Calculated properties

Crystal & Symmetry & Case & Theory & Remark & Result \\
\hline
pristine anatase TiO₂(001) & - & etch step *Ti + *OH + HBr(g) → *Ti-Br + H2O(g) (HBr turning OH into H2O; once the site has reacted with 1 HBr), 1.28 nm² cell & HSE06-D3(BJ)//r2SCAN+rVV10 & not checked against measurements; a barrierless path may exist; a higher saddle may lie on the way; no saddle was found; the surface is metastable, as it has a lower form & activation barrier (from the start of the path) 1.09 eV \\
thermal ALD of HfSi on Si-terminated HfSi(210) (axes b < c < a) from HfCpCl3, then SiH3Cl & - & doses: 10 Pa for 2 s then 100 Pa for 10 s, with 5 s purges & a mean-field microkinetic model on rev-vdW-DF2 (worse than guessing on published processes) & this model missed its lab check; the model has no sink for the precursor's carbon, so any that stays limits growth; no growth of HfSi, with solid SiC favoured; that may be false, as this functional puts deposition too far uphill & net Hf growth per cycle (400 °C) 0.00 atoms/nm²; net Si growth per cycle (400 °C) 0.00 atoms/nm² \\
a free-standing (100) film of 6 cation layers cut from cubic (fluorite, Fm-3m) CeO2 & - & with 1 × (O replaced by 2 Cl) on each face per 29 Å² cell & r2SCAN+rVV10 & not checked against measurements; the k-mesh can miss a band edge & ionisation energy (mean of both faces) 8.17 eV; electron affinity (mean of both faces) 6.80 eV; theoretical band gap (counting any surface states) 1.37 eV \\
C & Fd-3m & interstitial Mg, charge -2, no free-carrier scattering, 1e20 defects/cm³ & PBEsol (partly with r2SCAN force constants) + T-matrix and Boltzmann transport & the same calculation in r2SCAN missed its lab check on dopants that give free carriers; from a small supercell, whose images affect the defect strongly & lattice thermal conductivity at 200 K 891 W/(m K); lattice thermal conductivity at 400 K 358 W/(m K); lattice thermal conductivity at 600 K 301 W/(m K) \\
cubic BP & - & interstitial Al atom, charge +2, 1 unpaired electron & r2SCAN & the force constants are rough; sensitive to a small gap between the defect's levels & on-site force constant of Al (in any direction) 19.4 eV/Å² \\
Y,Mo co-doped antipolar orthorhombic Pbca ZrO₂ with 6.25% Y and 3.12% Mo on the cation sites & - & stress-free, one quasi-random Zr29Y2MoO64 cell & PBEsol & not checked against measurements & energy relative to the polar Pca21 phase -10.7 meV per formula unit \\
monoclinic ZrO2 & P21/c & Ca on Zr's site next to Cl on O's site, charge 0, spin 1/2, on the O site with 3 Zr at a mean 2.09 Å, about C1 symmetry, nucleus: Ca with 6 O at 2.17 to 2.44 Å and 1 Cl at 2.59 Å, part of the defect, 2.31 Å from the atom with the most spin & DD-PBE0 on HSE06 geometries & this charge is never the stable one & quadrupole coupling eQVzz/h of ⁴³Ca -2.08 MHz; net spin on the atom (in its Voronoi cell) -0.001 electrons \\
amorphous indium-gallium oxide (3:1 In:Ga) & - & O atom (neighbours Ga at 1.82 Å (which has 5 O), Ga at 1.96 Å (6 O), In at 2.13 Å (6 O), In at 2.38 Å (6 O)), defect-free, quenched sample 8, 1 eV broadening, energy scale calibrated to ZnO's measured peak & r2SCAN with a full core hole & such values missed their lab check; a learned potential made the glass & onset of the O K-edge absorption (where the cross-section reaches 0.25 Mb) 532.68 eV; centroid of the O K-edge absorption (over 528 to 548 eV) 538.85 eV; peak energy of the O K-edge absorption (1st of 3 peaks) 534.6 eV; peak energy of the O K-edge absorption (2nd of 3 peaks) 537.4 eV; peak energy of the O K-edge absorption (3rd of 3 peaks) 541.3 eV \\
clean TiN(100) surface & - & ordered monolayer of the amine C4H11N (R-NH2 → RNH2*, R = butyl), 3.2 molecules per nm², 2 per cell & rev-vdW-DF2 & not checked against measurements & reaction energy per molecule (from the uncoated surface and the gas, negative if favourable) -1.20 eV; reaction energy per area (from the uncoated surface and the gas, negative if favourable) -3.8 eV/nm²; work function of the uncoated surface 3.19 eV \\
Cl-adsorbed Si(111) (θ = 3.9 Cl/nm², clean starting surface: 2×2 with adatoms and rest atoms) & - & reaction Cl(g) → Cl(surface), 1.53 nm² cell & RPBE//r2SCAN+rVV10 & r2SCAN+rVV10 missed its lab check on metals & mean reaction energy (from zero up to this coverage) -3.67 eV \\
cubic Cu & Fm-3m & A-step kink (close-packed edge, square microfacet) on (111) terraces, unreconstructed, from the vicinal (659) surface with kinks 8.8 Å apart and terraces 8.3 Å wide & LDA on rescaled PBEsol geometries & the same calculation in r2SCAN+rVV10 missed its lab check & mean distance between thermal kinks (estimated at 25 °C for independent kinks) 58 nm \\
S monomer on Mo(211) & - & - & transition-state theory on r2SCAN+rVV10 & this method missed its lab check on barriers; the slab's magnetism may be an artefact; the prefactor is assumed, and may be tenfold off & rate per path of hopping in the easiest direction (25 °C) 2.3e+07 s⁻¹; rate per path of hopping in the easiest direction (100 °C) 3.6e+08 s⁻¹; rate per path of hopping in the easiest direction (250 °C) 8.8e+09 s⁻¹; rate per path of hopping in the easiest direction (400 °C) 5.5e+10 s⁻¹ \\
m-HfO₂ & - & complex of a C substitutional on O and a Sn substitutional on Hf, on the O site with 3 Hf neighbours at a mean 2.08 Å, net spin 2 μB at charge 0 and 1 μB at charge -1, in a metastable form at charge -1 & DD-r2SCAN & one charge is never the lowest (negative U); the spin is unsure; the host also self-traps holes; such barriers missed their lab check, and real ones can be far lower & classical capture barrier from the configuration-coordinate curves (hole capture at charge -1) 1.93 eV; Marcus capture barrier (hole capture at charge -1) 1.53 eV \\
ZB GaAs & - & Zr substitutional on Ga, net spin 0 μB at charge +1 and 1 μB at charge 0 & r2SCAN & from an extrapolated curve; such barriers missed their lab check, and real ones can be far lower & classical capture barrier from the configuration-coordinate curves (electron capture at charge +1) 0.00 eV \\
amorphous Si₂N₂O surface bearing 1.7 NH₂ groups, 3.4 OH groups and 3.4 NH groups per square nanometer & - & etch step (*N)(*O)2Si(NH2) + HF(g) + NH3(g) → (*N)(*O)2SiF + NH3(g) + NH3(g) (HF replacing NH2, with NH3 as the proton's relay), at the Si that starts bonded to O at 1.63, O at 1.64, N at 1.71 and N at 1.72 Å, whose 1.71 Å bond breaks, 1.18 nm² cell & r2SCAN+rVV10 & its edge-sharing tetrahedra may be unusually reactive; one patch of a glass that a learned potential made; one site of one small amorphous model; the surface is metastable, as it has a lower form & highest occupied level of the slab (after the step, with any gaseous product gone, relative to vacuum) -6.01 eV; lowest unoccupied level of the slab (after the step, with any gaseous product gone, relative to vacuum) -1.53 eV; change in the cell's outward dipole (after the step, with any gaseous product gone, from the surface before the step) -0.28 e Å \\
BP (F-43m) with 3.12% of the B atoms replaced by Be (1.3×10²¹ cm⁻³) & - & periodic array of neutral dopants, at the undoped r2SCAN lattice, no spin-orbit coupling & r2SCAN & not checked against measurements & Fermi level below the valence band edge 0.340 eV; Fermi level below the conduction band edge 1.682 eV \\